At the rev-vdW-DF2 level, HCHO* dissociation to CH2* + O* on PF3/Ir(111) with 2.9 PF3 species/nm² (simulation cell of 1.03 nm² in the surface plane) (remark: this method missed its lab check on clean surfaces' barriers) shows an activation energy (Ea) relative to the adsorbed reactant state of 1.03 eV and a transition-state energy relative to that on the clean surface, both referenced to the gas phase of 0.05 eV.
According to r²SCAN ΔSCF, a Ti atom (bonded to 1 C at 2.12 Å, 4 Al at 2.80 to 3.05 Å and 4 Ti at 2.90 to 2.93 Å; 2.1 Å from the defect's centre; 4.1 Å into the electrode from the electrode's outer plane) at a C vacancy (2.0 Å into the electrode from the electrode's outer plane) in a stack of metal-insulator-metal stack (amorphous HfO2, Ti3AlC(001) electrodes) (remark: atoms' shifts narrowly missed their lab check; one small model of the interface; the stack's own moments are left out) has a Ti 2p core-level shift relative to the same atom in the defect-free structure of -0.23 eV.
At the LDA on r²SCAN+rVV10 geometries level, the short-circuited Ru(0001)/Pca2_1-Hf0.5Zr0.5O2(111)/Ru(0001) heterostructure (6 cation planes thick, ordered alloy, hcp Ru strained to fit the film, abrupt single-domain model, polarization counted from cubic fluorite, with Hf in place of all the outermost cations at its top interface, at the top electrode) (remark: the same calculation in r2SCAN+rVV10 missed its lab check; includes any change in the interface's bonding) shows a change in electron barrier height on polarisation reversal (pointing away from the electrode minus towards it) of -0.15 eV.
According to ωB97M-V/SMD//B3LYP-D4, the aqueous-phase oxidation of SiF3-CH2SiH3 at its Si-C bond by ethaneperoxoic acid (cluster model of either SiC or SiCO) (3 additional explicit water molecules, 1 M etchant, stepwise oxidation) (remark: this method missed its lab check; probably too high, as this functional overestimates saddles with a long O-O bond) has a Gibbs energy of the second transition state relative to the separated reactants (C-O forms, Si-C breaks and O-O breaks, 25 °C) of 127.6 kJ/mol.
At the ωB97M-V/SMD//B3LYP-D4 level, cleavage of the Sn-O bond of a Sn(CH3)2(OH)-OSn(OH)2CH3 model cluster (tin-oxo resist) by the anion OH⁻ in water (3 additional explicit water molecules, 1 M etchant, hydrolysis) (remark: this method missed its lab check; rough, as its top isn't a saddle; the metal has fewer neighbors than in many solids, so may react far more easily than its film; the metal may hold too few waters; ωB97M-V's barriers on metals are below measured ones; forms with a further bridge, which can be much lower, were left out) shows a ΔG‡ component at 25 °C from the electronic energy in vacuum of 14.9 kJ/mol, a continuum solvation contribution to the Gibbs energy of activation at 25 °C of 10.3 kJ/mol, a ZPE part of the Gibbs barrier (25 °C) of -5.6 kJ/mol, a thermal enthalpy contribution to the Gibbs free energy of activation at 25 °C of 0.6 kJ/mol and a −TΔS‡ at 25 °C of -4.2 kJ/mol.
According to r2SCAN, a Ga atom (bonded to 4 O; 3.30 Å from the defect) at interstitial H (charge -1; as H on metal; nearest metals Zn at 1.7 Å, Zn at 1.8 Å, Zn at 1.9 Å, Zn at 2.6 Å and Zn at 3.3 Å) in amorphous Ga-Zn oxide (Ga:Zn = 1:2) (remark: such values missed their lab check; a learned potential made the glass; usually not the lowest form at this charge) has a ⁷¹Ga C_Q of -16.8 MHz and an asymmetry parameter η of the electric field gradient tensor of 0.52.
At the PBEsol level, a single S adatom on the W(110) surface (remark: the same calculation in r2SCAN+rVV10 missed its lab check on barriers) shows an activation energy for adatom hopping along the easiest direction of 0.697 eV.
According to rev-vdW-DF2, the reaction AlH(CH3)2* → Al(CH3)2* + H* on Al-terminated γ-TiAl(110) precovered with 4.4 N(CH3)2 per nm² (simulation cell of 1.37 nm² in the surface plane) (remark: this method missed its lab check on clean surfaces' barriers; the layer rearranges into a higher form than its reference, and a lower one may exist; an adsorbed state may be short-lived) has an activation energy (Ea) relative to the adsorbed reactant state of 0.03 eV.
According to r²SCAN on HSE06 geometries, N on O's site next to N on O's site in theta-Al2O3 (space group C2/m) (charge +1, spin 1/2, on the O site with 3 Al at a mean 1.79 Å and the O site with 3 Al at a mean 1.79 Å, about C2h symmetry, nucleus: N with 1 N at 1.39 Å and 3 Al at 1.99 to 2.04 Å, part of the defect and with the most spin, mean of 2 alike) (remark: this charge is never the stable one; in a test radical the isotropic part was over 25% off the all-electron value) has an isotropic hyperfine parameter A_iso of ¹⁴N of 21.0 MHz and an axial part b of the ¹⁴N hyperfine interaction (A∥ = a_iso + 2b) of 21.1 MHz.
According to rev-vdW-DF2, a HfS2-supported HfSSe layer (S-Hf-Se bottom to top) under the AbC AcB → AbC BaC sliding transition (stacking notation starts at the bottom, capitals mark anions, common in-plane lattice imposed on the layers) (remark: not checked against measurements; sensitive to the choice of valence shells) has an Eb in AbC BaC stacking of 17.77 meV/Å², a sliding barrier out of AbC BaC stacking of 12.50 meV per unit cell, an areal energy barrier to sliding, leaving the AbC BaC stacking configuration of 1.086 meV/Å², a sliding barrier out of AbC AcB stacking of 11.14 meV per unit cell and a theoretical interlayer shear strength, sliding out of AbC BaC stacking of 254 MPa.
At the r²SCAN on r²SCAN+rVV10 geometries level, a C atom (bonded to 3 H and C; one of 3 alike) of intact adsorbed GaEt3 on clean MgO(100) slab (coverage = 0.71/nm2) shows a ground-state QTAIM charge of C of 0.03 e, a C Bader charge (core-hole state, incl. hole charge) of -1.07 e, an increase in the adsorbate's Bader electron population with the core hole (an overestimate of the charge transfer) of 0.11 and a spread of initial-state C 1s binding-energy shifts over like sites (maximum minus minimum) of 0.16 eV.
At the r²SCAN+rVV10 level, the etch step *AsH + HCl(g) → Cl (on 1 Ga) + *AsH-H (HCl splitting its H-Cl bond; once the site has reacted with 1 HCl) on unpassivated GaAs(110) surface (periodic slab with a lateral area of 1.35 nm²) shows an outward dipole moment of the cell at the TS relative to the unreacted surface of -0.10 e Å and a μ⊥(products adsorbed) − μ⊥(initial surface) per cell, positive toward the vacuum of -0.16 e Å.
According to r²SCAN ΔSCF, a Hf–Al defect pair (Hf_Ga–Al_Ga) in beta-Ga2O3 (space group C2/m, No. 12) (charge +1, on the Ga site with 6 O at 1.94 to 2.07 Å, atom: Al with 6 O at 1.86 to 2.04 Å, part of the defect) (remark: such values missed their lab check, which had only other elements) has an Al 2p binding energy minus that of aluminum substituting for gallium in charge state 0 of 0.48 eV, an initial-state component of the Al 2p XPS chemical shift, referenced to aluminum substituting for gallium in the 0 charge state of 0.48 eV and a core-hole screening contribution to the Al 2p binding-energy shift with respect to substitutional Al_Ga with charge 0 of 0.00 eV.
At the r2SCAN level, Ta substituting for Al at the Σ5 (310)[001] symmetric tilt grain boundary in θ-CuAl2 (substituting for Al 2.3 Å from the boundary plane, one solute atom per 0.91 nm²) (remark: not checked against measurements) shows a ΔE_seg from a substitutional site in bulk CuAl2 (negative = attractive) of -0.01 eV.
According to HSE06, a Se-for-N substitution (Se_N) in β-Si3N4 (space group P63/m, No. 176) (charge +2, spin 1/2, on the N site with 3 Si at a mean 1.73 Å, about C3h symmetry, nucleus: N with 3 Si at 1.73 Å, 5.76 Å from the atom with the most spin, mean of 2 alike) has a smallest-magnitude principal value of the ¹⁴N hyperfine tensor of 0.02 MHz, a nitrogen-14 hyperfine interaction tensor eigenvalue with the middle absolute value of 0.02 MHz, a largest-magnitude principal value of the ¹⁴N hyperfine tensor of 2.17 MHz and a core spin-polarisation contribution to the ¹⁴N Fermi contact term of -0.66 MHz.
At the transition-state theory on HSE06-D3(BJ)//r²SCAN+rVV10 level, the ligand transfer F* + AlCl(CH3)2 → CH3* + AlFCl(CH3), which hands CH3 to a top Zr atom (originally bonded to 5 F and 3 O; already with 2 CH3 in place of as many F) on fluorinated m-ZrO2(-111) with 18.0 F/nm² (lateral cell area of 1.33 nm²) (remark: r2SCAN+rVV10 missed its lab check on barriers; a higher saddle may lie on the way; a surface atom is also pulled from its site; the barrier may be largely the molecule's release from another site; the products lie above the transition state; the starting surface has a lower form; the surface is metastable, as it has a lower form) shows a log10 of the reaction rate per free site (s⁻¹) from the gas at 1 Torr and 350 °C of -2.0, a log10 k (k in s⁻¹) at 150 °C, starting from the adsorbed state of -6.4, a log10 k (k in s⁻¹) at 250 °C, starting from the adsorbed state of -2.8 and a log10 k (k in s⁻¹) at 350 °C, starting from the adsorbed state of -0.4.
According to LAK on r²SCAN geometries, an H atom (neighbours Ga at 1.63 Å (which has 4 O), In at 2.03 Å (4 O); nearest O at 2.55 and 2.55 Å) at an O vacancy holding one H (charge 0; as H on metal; the missing O was bonded to 1 In and 2 Ga; nearest metals Ga at 1.8 Å, In at 2.2 Å, Ga at 2.3 Å, Ga at 3.3 Å and Ga at 3.7 Å) in amorphous InGaO_x (In/Ga = 1/2) (remark: a learned potential made the glass; this form is never the stable one in HSE06) has a s-channel spin population in the atom's projector augmented-wave sphere of 0.005 electrons.
At the RPBE on r²SCAN geometries level, dissolved In in MoP (space group P-6m2) (rich limits set by the pure elements or spontaneous vacancies, ignoring other compounds) (remark: not checked against measurements) shows an equilibrium activation energy for diffusion by the interstitial mechanism, relative to its most stable site (Mo-rich limit) of 7.57 eV and an equilibrium activation energy for diffusion by the interstitial mechanism, relative to its most stable site (P-rich limit) of 6.95 eV.
At the HSE06 on r²SCAN geometries level, a PKA on the Ga sublattice of GaInAs2 (ZB with CuAu ordering, 4 As nearest neighbours, 144-atom cell, 0 K, PKA direction [0.33 -1 -0.5], 25° off the nearest-neighbour bond, straight-line miss distance 1.0 Å at the As atom 2.3 Å ahead, single run at 11.9 eV) (remark: not checked against measurements) shows a max. PE over trajectory frames (perfect lattice taken as zero) of 9.99 eV.
At the r²SCAN with half a core hole level, an O atom (neighbours Ga at 1.78 Å (which has 4 O), Zn at 1.91 Å (5 O), Zn at 2.02 Å (5 O)) in amorphous mixed oxide of indium, gallium and zinc in the atomic proportions 1:4:1 (undefected host, quenched structure no. 5, broadening width 1 eV, energies corrected to reproduce the experimental peak in ZnO) (remark: such values missed their lab check; a learned potential made the glass) shows an oxygen K-edge photoabsorption onset (defined by σ reaching 0.25 Mb) of 532.25 eV, a center of mass of the O K-edge XAS spectrum between 528 and 548 eV of 539.16 eV, a X-ray absorption peak energy Ep (O K edge, 1st of 4 peaks) of 535.5 eV, an energy of the 2nd of 4 peaks in the O K-edge XANES of 540.8 eV, a hν at O K-edge XAS peak 3 of 4 of 544.0 eV and an energy position of peak 4 of 4 in the O K-edge X-ray absorption near-edge structure of 546.9 eV.
At the r2SCAN level, a substrate-free layer, 0.67 nm thick, parallel to the (0001) plane of Re (space group P63/mmc, No. 194) (3 atomic layers thick, [1-100] transport direction, T = 300 K) (remark: not checked against measurements) shows a Sharvin conductance per width GSh/W at a Fermi-level offset of -0.2 eV of 13.8 G₀/nm, a Sharvin conductance per width GSh/W at a Fermi-level offset of -0.1 eV of 14.8 G₀/nm, a Sharvin conductance per width GSh/W at a Fermi-level offset of +0.1 eV of 14.4 G₀/nm and a Sharvin conductance per width GSh/W at a Fermi-level offset of +0.2 eV of 13.0 G₀/nm.
According to HSE06, a La–C defect pair (La_Zr–C_O) in ZrHfO4 (space group Pc, No. 7) (polar orthorhombic phase, Hf and Zr in alternate (001) planes, charge 0, spin 1/2, on the O site with 1 Hf and 2 Zr at a mean 2.11 Å, about C1 symmetry, nucleus: La with 7 O at 2.33 to 2.97 Å and 1 C at 2.53 Å, part of the defect, 2.53 Å from the atom with the most spin) (remark: the isotropic part lacks core polarization) has an isotropic part of the ¹³⁹La hyperfine tensor of -36.0 MHz and an anisotropic ¹³⁹La hyperfine coupling constant b (A∥ = a + 2b) of 7.26 MHz.
At the ωB97M-V/SMD//B3LYP-D4 level, the aqueous cleavage of the Si-O bond of Si(OH)F2-OH by HF with H3PO4 (3 further explicit waters, etchant at 1 mol/L, its parts already together, associative path) (remark: this method missed its lab check) shows an electronic energy of the reactant complex relative to the isolated reactants of -42.2 kJ/mol, an electronic energy of transition state 1 (silicon–fluorine bond formation) referenced to the infinitely separated reactants of -36.0 kJ/mol, an electronic energy of the first intermediate (adduct) relative to the separated reactants of -69.2 kJ/mol, an Eel(TS2, H transfer) − Eel(separated reactants) of -50.2 kJ/mol, a relative electronic energy of the second intermediate (adduct, separated reactants set to zero) of -57.6 kJ/mol and an E_elec(PC) rel. to isolated reactants of -50.9 kJ/mol.
According to ωB97M-V/SMD//B3LYP-D4, neutral-water cleavage of the Si-Si bond in Si(OH)3-Si(OH)3, a cluster model for silicon, in the aqueous phase (associative reaction in pure water with 3 more waters included explicitly) (remark: this method missed its lab check) has an electronic energy of the reactant complex relative to the isolated reactants of -55.6 kJ/mol, an electronic energy of the first transition state (Si–O bond formation with 2 hydrogen transfers) with respect to the isolated reactants of 24.6 kJ/mol, an electronic energy of the first intermediate (adduct) relative to the separated reactants of 13.9 kJ/mol, a relative electronic energy of TS2 (Si–Si scission, separated reactants = 0) of 43.6 kJ/mol, a ΔEel(separated reactants → IM2, bond broken and new group on the central atom) of 1.9 kJ/mol and an electronic energy of TS3 (3 H transfers) relative to the separated reactants of 44.1 kJ/mol.